Pd₆Cu₂Ge (space group P6̄2m) was studied in r2SCAN+D3(BJ)+SOC (remark: doubtful: it includes the strain energy of another functional's geometry), where its formation enthalpy equals -0.21 eV per atom.